TiCo (Cmcm), (001) surface, 6.0 Å film / HSE06 / calculated band gap 0.0 eV; vs experimental value: bulk TiCo (Pm-3m): band gap = 0 eV (a metal, no gap)